* LaO3 [No. 63], (0 0 1) surface, 10.4 Å film: r2SCAN+D3(BJ)-ATM surface energy γ 0.86 J/m2
* Zn2OS [I-42d], (110) surface, 8.7 Å film: SevenNet-0 (machine-learned potential) surface energy γ 0.52 J/m2
* double perovskite Ca2NiWO6, (0 1 0) surface, 11.0 Å film: r2SCAN meta-GGA surface energy γ 1.47 J/m2
* Pb6Se5Te [No. 12], (0 1 0) surface, 19.6 Å film: r2SCAN meta-GGA surface energy γ 0.40 J/m2